Computed values

formula; symmetry; system; functional; remark; result
Pd6Bi5AsSb2; P1, no. 1; far pair; MS-B86bl; doubtful: it includes the strain energy of another functional's geometry; E(pair) − E(isolated defects) -0.162 eV
SnGe6; R-3m, no. 166; neutral germanium vacancy (V_Ge) (site 3 of 6), 42-atom cell; AM05; -; near-Fermi-level density of states (DOS, window half-width ≈ 0.4 eV) 0.178 states/eV per atom
Ag4Al7; P1; neutral N interstitial, 33-atom cell; r2SCAN+rVV10; -; near-Fermi-level density of states (DOS, window half-width ≈ 0.4 eV) 0.290 states/eV per atom
CaMgSc4O8; R3m, no. 160; silver atom occupying a calcium lattice site (Ag_Ca), 1 in 4; HSE06+SOC; -; "calculated max. energy gap near E_F 2.630 eV; calculated energy gap between occupied and unoccupied states 1.905 eV; total spin magnetic moment of the cell 0.993 μB; largest on-site spin moment 0.455 μB; largest orbital moment magnitude on any atom 0.073 μB"
Fe3Co2Pt3Ni4; Pm, no. 6; palladium atom occupying a nickel lattice site (Pd_Ni) (next to 4 Fe, 5 Ni and 3 Pt), 1 in 8; r²SCAN; -; "near-Fermi-level density of states (DOS, window half-width ≈ 0.4 eV) 0.552 states/eV per atom; spin polarization ratio near the Fermi energy -43.90 %; total spin magnetic moment of the cell 34.29 μB; largest on-site spin moment 3.319 μB"
La2PtSe; R-3m, no. 166; chlorine atom occupying a selenium lattice site (Cl_Se), 1 in 7; GGA-PBEsol; -; substitutional energy 0.13 eV
Ti2CoAl2; I4mm; neutral Al vacancy (12-fold site), 25-atom cell, from the pure elements; PET-OMat-S (machine-learned potential); -; E_f 2.50 eV
Mg3RhCu2; P-3m1; neutral Mg-on-Cu antisite, 36-atom cell, from the pure elements; HSE06; doubtful: it includes the strain energy of another functional's geometry; E_f 0.49 eV